DFT results

Formula & Symmetry & Case & Method & Remark & Result \\
\hline
CuMoNbTi & F-43m & -0.5% biaxial strain in the (001) plane & r2SCAN+SOC & - & V/N 15.5 Å^3/atom \\
Cr7Ir & I4/mmm & - & r2SCAN & doubtful; without LO-TO splitting & highest optical phonon frequency at Γ 301 cm^-1 \\